{"compound": "RuAl(110)/SiO2(0001) coincidence interface (α-quartz, O-terminated), P on Ru site", "system": "1 solute per 1.26 nm², 10:6 surface unit cell match, twist angle 0°, SiO2 strain 1.1% and -1%", "method": "DFT (PBEsol)", "remark": "not checked against measurements; an idealized interface, with no sites tried inside the SiO2; the partner has distorted; the interface was relaxed in a higher electronic state", "segregation energy at the most stable site, relative to a substitutional site in bulk RuAl (negative = favorable segregation) [eV]": -3.36}
{"compound": "Ru-site Sn at the [1-10] symmetric tilt Σ3 (111) grain boundary in CsCl-type RuAl", "system": "solute on the Ru site 2.6 Å away from the interface plane, boundary area of 0.62 nm² per solute atom", "method": "DFT (r2SCAN)", "remark": "not checked against measurements", "bulk-to-segregation-site energy difference for the solute, substitutional in bulk RuAl as reference (negative = exothermic segregation) [eV]": 0.39}